Simulation summary

BLYP predicts that S substituting for Se in MgSeO4 [I-4] (1 in 8) (remark: doubtful: it includes the strain energy of another functional's geometry) has a substitution energy of -4.3 eV.

DFT-LDA predicts that Sb on the Pb site (site 2 of 3) in ordered PbSe$_{0.75}$Te$_{0.25}$ [Imm2] (1 in 16) (remark: doubtful: it includes the strain energy of another functional's geometry) has a substitution energy of 0.9 eV.

DFT (PBEsol) gives Ir on the vanadium site in CV$_{2}$ [P-3m1] (1 in 18) a substitution energy of 0.8 eV.

DFT (r2SCAN) predicts that P substituting for Sn (site 5 of 5) in Sn5Ge3Si4 [Pm] (1 in 10) has a substitution energy of 0.1 eV.

OFR2 gives Cu on the Mg site in Mg$_{2}$YPt$_{9}$ [P4/mmm] (1 in 4) (remark: doubtful: it includes the strain energy of another functional's geometry) a substitution energy of 2.1 eV.

r²SCAN+rVV10 gives Rh on the Ir site (next to 6 Al, 4 Ir, 2 Ru and 2 Ti) in Ti$_{2}$Ru$_{3}$Ir$_{3}$Al$_{4}$ [Imm2] (1 in 6) a substitution energy of -0.1 eV.

hybrid DFT (HSE06) gives Co on the Pt site in Pt$_{4}$Cu$_{3}$Al [C2/m] (1 in 16) (remark: doubtful: the cell isn't fully relaxed) a substitution energy of 0.4 eV.

rVV10 gives Pb on the As site in AsP [P2$_{1}$/m] (1 in 16) a substitution energy of 0.4 eV.

hybrid DFT (HSE06) predicts that Si on the Al site in La$_{4}$AgZn$_{2}$Al [R-3m] (1 in 4) has a substitution energy of -0.4 eV.

PET-MAD-S 1.6 (machine-learned potential) gives Li substituting for Zn in Pt2PdZn4 [I4/mmm] (1 in 16) a substitution energy of -0.3 eV.

DFT (PBEsol) predicts that Zn on the Co site (next to 8 Co and 4 Pd) in Co$_{5}$Pd$_{3}$ [I4/mmm] (1 in 20) has a substitution energy of -0.6 eV.

DFT (PBEsol) gives Hf on the Sc site in CrB-type scandium monosilicide (1 in 14) a substitution energy of 0.1 eV.

hybrid DFT (HSE06) gives Al on the Cr site (4-fold site) in Cr$_{23}$C$_{6}$ [Fm-3m] (1 in 23) (remark: doubtful: it includes the strain energy of another functional's geometry) a substitution energy of -1.2 eV.

DFT (r2SCAN) predicts that Co on the Fe site in Fe$_{2}$NiB$_{2}$ [P4/mbm] (1 in 16) (remark: doubtful: it includes the strain energy of another functional's geometry) has a substitution energy of 0.1 eV.

SevenNet-0 (machine-learned potential) predicts that Ta substituting for Zr (site 3 of 3) in ZrNbCN [P3m1] (1 in 12) has a substitution energy of 0.4 eV.

DFT (r2SCAN) gives Si substituting for P in LaCrP2O8 [P-3] (1 in 6) (remark: doubtful) a substitution energy of 0.8 eV.

DFT (r2SCAN) gives Te on the Be site in zinc-blende beryllium selenide (1 in 27) (remark: doubtful) a substitution energy of 5.6 eV.

WC gives S on the O site (site 3 of 3) in lutetium pyrogermanate [C2/m] (1 in 21) (remark: doubtful: it includes the strain energy of another functional's geometry) a substitution energy of 2.9 eV.

r²SCAN+D3(BJ) predicts that Al on the Mg site in Mg$_{2}$Sc$_{2}$Ir$_{4}$B [I4/mmm] (1 in 8) has a substitution energy of -0.7 eV.

r²SCAN+SOC gives K substituting for Ti (15-fold site) in Ti5Sn3 [P63/mcm] (1 in 20) (remark: doubtful: it includes the strain energy of another functional's geometry) a substitution energy of 3.0 eV.

PET-OMAD-S (machine-learned potential) gives a substitutional Ga dopant in chromium metal [Im-3m] (1 in 32) a substitution energy of 0.0 eV.

DFT (r2SCAN) gives Pt substituting for Pd (11-fold site) in Pd7SnGe2 [Fmmm] (1 in 21) a substitution energy of 0.0 eV.

MS-B86bl predicts that Ag substituting for Ru in Ta2RuCo5 [Cmmm] (1 in 4) (remark: doubtful: it includes the strain energy of another functional's geometry) has a substitution energy of 1.4 eV.

PET-MAD-S 1.6 (machine-learned potential) predicts that S on the Te site in cubic tin monotelluride (1 in 16) has a substitution energy of -0.2 eV.